Na2H2Cl3F (#6) was studied in RPA@r²SCAN, where its excess enthalpy over a mechanical mixture of Pnnm NaHF2 and Pnnm NaHCl2 equals 11.63 meV/atom.